Calculated properties

crystal & method & remark & activation enthalpy at 298 K (one step) [kJ/mol] \\
\hline
gas-phase reaction SbH2(SMe) → SbH + MeSH & CCSD(T)//PBE0-D3(BJ) & not checked against measurements; the products need a change of spin & 153.2 \\